Calculated properties

At the CCSD(T)//ωB97X-D3(BJ) level, dissociative electron attachment to gas-phase GeCl3(NCO) yielding GeCl2(NCO)⁻ + Cl (remark: not checked against measurements) shows a 0 K thermochemical limit for the reaction of 0.00 eV.

At the rev-vdW-DF2 level, the reaction Ru(chd)(CO)3* → Ru(chd)(CO)2* + CO* on Al-terminated RuAl(100) precovered with 22.3 Ru per nm² (1.61 nm² cell, chd: 1,3-cyclohexadiene) (remark: this method missed its lab check on clean surfaces' barriers; the surface itself rearranges; the layer rearranges into a higher form than its reference, and a lower one may exist; an adsorbate's ring lies on the surface, and has nearly left its metal; it may split as it lands; the barrier may be too high, as the path starts above the reactants' lowest state; the search may have missed a lower arrangement of the layer) shows a reaction barrier measured from the adsorbed reactant of 0.50 eV.

According to r2SCAN+rVV10, a gain peak (mostly the antisymmetric deformation of CH3 bonded to Ge) in the infrared difference spectrum (after less before, reacting groups only, field normal to the surface, 20 cm-1 line width) of the step GeH3CH3(g) → GeH2CH3* + H* (at the two atoms of one dimer (bare Si and bare Si)) on bare Si(001)-2×1 (2.4 nm² surface cell) (remark: not checked against measurements; the product may have lower forms) has an infrared intensity per cell of a single line as high as the gain peak of 4.2 km/mol.

According to r2SCAN+rVV10 on r2SCAN geometries, one impact of a neutral 25 eV Ar atom on amorphous SiO2 bearing OH, in a rearranged configuration (0 K slab, normal-incidence trajectory whose line lies 1.06 Å from O 2.2 Å under the top and 1.50 Å from Si 2.4 Å under the top, taken at the projectile's force maximum) (remark: not checked against measurements; one trajectory, not a mean; a learned potential made the glass) has a potential energy U, with U = 0 for the slab at rest and the projectile infinitely far away of 7.48 eV.

At the r2SCAN+rVV10 level, the band of the torsion of CH3 bonded to C (mixed with the motion of the slab's own bonds; one mode per cell) at the reacting site after the step ZnEt2 → ZnEt* + Et* on Ru(0001) with a (2×2) O adlayer at quarter-monolayer coverage in hcp hollows (1.0 nm² surface cell) (remark: such values missed their lab check in r2SCAN+rVV10; the product may have lower forms) shows a harm. freq. of 301 cm-1 and a harmonic frequency of the deuterated isotopologue (D replacing H) of 266 cm-1.

According to r²SCAN, interstitial O near the interface of SiO2 on 4H-SiC(1-100) (0.0 Å into the 4H-SiC from interface 2, bonded to 1 C + 1 Si at charge +1, bonded to 2 Si at charge -2) (remark: one site in one model; one charge is only metastable; the same calculation in HSE06 missed its lab check) has an E_t − E_v (+1/0), 4H-SiC of -0.17 eV.

At the r2SCAN+rVV10 level, a free-standing (101) film of 5 cation layers cut from tetragonal (P42/nmc) Hf0.5Zr0.5O2 (indexed on a 3.6 × 3.6 × 5.2 Å cell, Hf and Zr in alternate planes, with 4 HF taken up on each face per 45 Å² cell) (remark: not checked against measurements; it may have no barrier to the lower form; sensitive to the arrangement of H; only metastable) shows an average bond length of 3-fold coordinated F at the surface with the higher vacuum level of 2.31 Å and an average Bader charge of F bonded to 3 cations at the surface with the higher vacuum level of -0.78 e.

According to r²SCAN, an In atom (with a share of the trapped electrons; neighbours O at 2.07, 2.18, 2.20, 2.37 and 2.37 Å; nearest metal In at 2.83 Å; 2.79 Å from the defect) at interstitial H (charge -1; as a hydroxyl; nearest metals Zn at 2.5 Å, Zn at 2.6 Å, In at 2.8 Å, Ga at 2.9 Å and Zn at 3.1 Å) in amorphous InGaZnO4 of low density (5.24 g/cm³) (remark: not checked against measurements; a learned potential made the glass; the structure isn't a minimum in HSE06; metals trap two of the electrons, and in HSE06 such forms are almost never as stable as charge +1; without the cell's charged background, about 0.2 eV higher per unit of positive charge; with the core hole its sign may differ) has an In 1s binding energy shift without final-state effects, relative to the In average in the defect-free film of -0.02 eV and an In 1s binding energy shift without final-state effects, relative to the same atom in the absence of the defect of 0.40 eV.

According to rev-vdW-DF2, an individual magnesium adatom on the surface of monolayer 1T-HfS2 (no reaction with the surface) (remark: the same calculation in r2SCAN+rVV10 missed its lab check) has an adatom binding energy E_b, free-atom reference (positive = bound) of 1.34 eV.

At the BEEF-vdW on rev-vdW-DF2 geometries level, an ordered monolayer of the thiol C12H26S (R-SH → RS* + ½ H2, R = dodecyl) on clean Ti(0001) single-crystal surface (Γ = 3.85 molecules nm⁻², 2/cell) (remark: not checked against measurements; r2SCAN+rVV10's magnetism here may be an artefact; without spin, though the layer may be magnetic) shows a SAM formation energy per molecule vs the unfunctionalized surface and gas-phase precursor (negative if exothermic) of -3.14 eV.

According to LC-ωPBE-D3(BJ)/SMD//B3LYP-D4, the aqueous oxidation of the Si-Si bond of SiH2(SiH3)-SiH3 (a cluster model of silicon) by H2O2 (2 further explicit waters, etchant at 1 mol/L, multistep oxidation) (remark: this method missed its lab check) has a G(reactant complex) − G(separated reactants) at 25 °C of 24.6 kJ mol⁻¹, an activation free energy from the separated reactants to the first transition state (Si–O bond formation) at 25 °C of 124.3 kJ mol⁻¹, a Gibbs free energy of the intermediate (bond intact) relative to the separated reactants at 25 °C of 116.5 kJ mol⁻¹, a TS2 free energy at 25 °C referenced to infinitely separated reactants (Si-O bond making, Si-Si and O-O bond breaking) of 130.7 kJ mol⁻¹ and a Gibbs energy ΔG of the post-reactive complex relative to the reactants at infinite separation (25 °C) of -457.6 kJ mol⁻¹.

At the LAK on r2SCAN geometries level, a Ga atom (bonded to 5 O; to 4 O without the defect; 2.23 Å from the defect) at interstitial H (charge -1; as a hydroxyl; nearest metals Ga at 2.2 Å, Ga at 2.3 Å, Ga at 2.3 Å, Ga at 2.6 Å and Ga at 2.7 Å) in In-Ga-O in the amorphous phase (In:Ga at. ratio 1:5) (remark: such values missed their lab check; a learned potential made the glass; metals trap two of the electrons, and in HSE06 such forms are almost never as stable as charge +1; includes a lasting rearrangement of the glass) shows a nuclear quadrupole coupling constant C_Q of ⁷¹Ga of -25.6 MHz.